Simulation summary

Q: What does r2SCAN meta-GGA give for hexagonal RuMo₃N₄ (P-6m2, #187)?
A: The E_f is -0.14 eV atom⁻¹.

Q: What does DFT (PBEsol) give for tetragonal Rb₃NbO₈ (I-42m, #121)?
A: The E_f is -1.50 eV atom⁻¹.

Q: What does PBEsol+D3 give for Rb4ClF3 (Pm-3m)?
A: The E_f is -2.67 eV atom⁻¹.

Task: estimate the DFT (PBEsol) result for cubic V₃NbN₄ (Pm-3m, #221).
Answer: E_f -1.12 eV atom⁻¹